| formula | system | method | remark | initial-state O 1s binding-energy shift (relative to its element's mean in the defect-free film) [eV] | initial-state O 1s binding-energy shift (relative to the same atom without the defect) [eV] |
|---|---|---|---|---|---|
| amorphous InGaZnO4 (cooled at 3 K/ps) | O atom (neighbours Ga at 1.88 Å (which has 4 O), Ga at 1.94 Å (4 O), Zn at 2.18 Å (4 O), In at 2.31 Å (5 O); 2.68 Å from the defect) at an O vacancy (charge +2; the missing O was bonded to 1 In, 2 Ga and 1 Zn; nearest metals In at 2.2 Å, Zn at 2.4 Å, Ga at 2.5 Å, Ga at 2.8 Å and In at 3.1 Å) | r2SCAN meta-GGA | not checked against measurements; a learned potential made the glass; without the cell's charged background, about 0.2 eV higher per unit of positive charge; with the core hole its sign may differ | 0.60 | 0.63 |
| amorphous ternary oxide containing indium and zinc in a mole ratio of 1 to 1 | O atom (bonded to 4 In; 2.64 Å from the defect) at an O vacancy holding two H (charge 0; as two H on metals; the missing O was bonded to 3 In and 1 Zn; nearest metals Zn at 1.9 Å, In at 2.1 Å, In at 2.2 Å, In at 2.7 Å and Zn at 3.2 Å) | r2SCAN meta-GGA | not checked against measurements; a learned potential made the glass; with the core hole its sign may differ | -0.27 | -0.11 |
| amorphous ternary oxide containing indium and zinc in a mole ratio of 1 to 3 | O atom (bonded to 1 In and 3 Zn; 3.42 Å from the defect) at an O vacancy (charge 0; the missing O was bonded to 1 In and 3 Zn; nearest metals Zn at 1.8 Å, Zn at 1.8 Å, Zn at 1.8 Å, In at 2.2 Å and Zn at 3.1 Å) | r2SCAN meta-GGA | not checked against measurements; a learned potential made the glass; includes a lasting rearrangement of the glass; with the core hole its sign may differ | -0.14 | -0.16 |
| amorphous ternary oxide containing indium and zinc in a mole ratio of 1 to 2 | O atom (bonded to 3 In; to 3 In and 1 Zn without the defect; 2.99 Å from the defect) at an O vacancy holding one H (charge -1; as H on metal; the missing O was bonded to 4 In; nearest metals In at 1.9 Å, In at 2.2 Å, In at 2.3 Å, In at 2.7 Å and Zn at 2.9 Å) | r2SCAN meta-GGA | not checked against measurements; a learned potential made the glass; it may ionize in a larger cell; metals trap two of the electrons, and in HSE06 such forms are almost never as stable as charge +1; without the cell's charged background, about 0.2 eV higher per unit of positive charge; with the core hole its sign may differ | -0.19 | -0.30 |
| amorphous 4:2:3 indium-gallium-zinc oxide | O atom (bonded to 2 In and 2 Zn; 2.57 Å from the defect) at an O vacancy holding one H (charge +1; as H on metal; the missing O was bonded to 2 In and 2 Zn; nearest metals Zn at 1.8 Å, Zn at 1.9 Å, In at 2.0 Å, In at 2.6 Å and In at 3.7 Å) | r2SCAN meta-GGA | not checked against measurements; a learned potential made the glass; without the cell's charged background, about 0.2 eV higher per unit of positive charge; with the core hole its sign may differ | -0.16 | 0.41 |
| amorphous In-Ga-Zn oxide (In:Ga:Zn = 1:3:2) | O atom (bonded to 2 Ga and 2 Zn; 2.77 Å from the defect) at an O vacancy holding one H (charge +1; as H on metal; the missing O was bonded to 1 In, 1 Ga and 1 Zn; nearest metals Zn at 1.7 Å, Ga at 2.0 Å, In at 2.6 Å, Ga at 3.1 Å and Ga at 3.2 Å) | r2SCAN meta-GGA | not checked against measurements; a learned potential made the glass; without the cell's charged background, about 0.2 eV higher per unit of positive charge; with the core hole its sign may differ | 0.59 | -0.01 |
| amorphous Ga-Zn oxide (Ga:Zn = 1:2) | O atom (neighbours Ga at 1.93 Å (which has 4 O), Ga at 1.97 Å (4 O), Zn at 2.05 Å (4 O), Ga at 2.08 Å (4 O); 2.69 Å from the defect) at an O vacancy (charge +2; the missing O was bonded to 2 Ga and 2 Zn; nearest metals Ga at 2.1 Å, Zn at 2.4 Å, Zn at 2.8 Å, Ga at 3.0 Å and Zn at 3.4 Å) | r2SCAN meta-GGA | not checked against measurements; a learned potential made the glass; includes a lasting rearrangement of the glass; without the cell's charged background, about 0.2 eV higher per unit of positive charge; with the core hole its sign may differ | 1.26 | 0.87 |
| amorphous 3:2:1 indium-gallium-zinc oxide | O atom (neighbours Ga at 1.95 Å (which has 4 O), Ga at 1.98 Å (4 O), Zn at 2.00 Å (4 O), In at 2.06 Å (4 O); 2.88 Å from the defect) at an O vacancy holding one H (charge +1; as H on metal; the missing O was bonded to 2 In, 1 Ga and 1 Zn; nearest metals Ga at 1.9 Å, Zn at 2.5 Å, In at 2.7 Å, In at 3.1 Å and In at 3.6 Å) | r2SCAN meta-GGA | not checked against measurements; a learned potential made the glass; without the cell's charged background, about 0.2 eV higher per unit of positive charge; with the core hole its sign may differ | 1.51 | 0.39 |